Computed values

Calculations on Ti substituting for Al at the Σ5 (210)[001] symmetric tilt grain boundary in CsCl-type RuAl (one solute atom per 1.19 nm²) with RPBE (remark: not checked against measurements) yield an energy of the solute at its most stable segregation site minus that on a substitutional site in bulk RuAl of -0.01 eV.